When Sc5CSe4 (I4/m) is calculated with AM05, the density of states within about 0.4 eV of the Fermi energy is 0.476 states/eV per atom.
When TaCu₂Al (No. 99) is calculated with HISS, the density of states within about 0.4 eV of the Fermi energy is 0.284 states/eV per atom.
We ran DFT (PBEsol) on Ni₃Sn₄ (No. 2) and found that its density of states within about 0.4 eV of the Fermi energy is 0.437 states/eV per atom.
We ran OFR2 on Be₂Zr (No. 65) and found that its density of states within about 0.4 eV of the Fermi energy is 0.688 states/eV per atom.